Simulation summary

## LiCrVO4 (Imma)
r2SCAN+U results
bulk modulus K: 132 GPa

## Pd1 Sn1 Y1 (Pnma, No. 62)
r2SCAN results
bulk modulus K: 100 GPa

## Ge1 Hg2 P4 Sn1 (I-4, No. 82)
r2SCAN results
bulk modulus K: 70 GPa

## Pd7Au4Cd (P-1)
r2SCAN results
bulk modulus K: 164 GPa

## Al1 Fe2 Tb1 (P-3m1, No. 164)
r2SCAN results
bulk modulus K: 93 GPa

## Gd2 Na1 Se3 (Immm, No. 71)
r2SCAN results
bulk modulus K: 58 GPa

## Ta2Be3Zn (P63/mmc)
r2SCAN+rVV10 results
bulk modulus K: 175 GPa

## C3 Co1 S6 Ta6 (C2/m, No. 12)
r2SCAN results
bulk modulus K: 120 GPa

## Bi1 O2 Sc2 (I4/mmm, No. 139)
r2SCAN results
bulk modulus K: 86 GPa

## Y2RhSi2 (C2/m)
r2SCAN results
bulk modulus K: 110 GPa

## Au1 Ga1 Sr1 (P213, No. 198)
r2SCAN results
bulk modulus K: 56 GPa

## In1 Sc1 Zn1 (P-62m, No. 189)
r2SCAN results
bulk modulus K: 78 GPa